HSE06 on r2SCAN+rVV10 geometries gives Sn-substituted perovskite SrTiO₃ (3 Sn on Ti sites per 8 formula units) (single quasirandom configuration, fully relaxed at zero pressure) (remark: not checked against measurements) an energy with respect to 0.625 SrTiO₃ + 0.375 SrSnO₃ in their perovskite phases of 38.4 meV per formula unit.